compound & symmetry & theory & computed minimum direct energy gap [eV] & expt. \\
\hline
AgGaSe2 & P-4m2 & QSGW & 1.505 & AgGaSe2 (chalcopyrite, I-42d): band gap = 1.8 eV (298 K, direct) \\